[rev-vdW-DF2 on r2SCAN+rVV10 geometries] one Sb atom on a free-standing pristine WS2 monolayer with the trigonal prismatic 1H structure (remark: the same calculation in r2SCAN+rVV10 missed its lab check): E_bind at the most favourable binding site, free-atom reference, positive when bound = 0.28 eV, relative energy of the permeation transition state (reference: isolated atom) = 7.41 eV
[r2SCAN+rVV10] As2Se3 (arsenic triselenide) [C2/m], substitutional F on the Se site, 4i lattice site, nearest-neighbour shell of 3 As atoms, mean separation 2.64 Å: Bader charge on F for defect charge state q = +1 = -0.71 e, Bader charge on F for defect charge state q = -1 = -0.73 e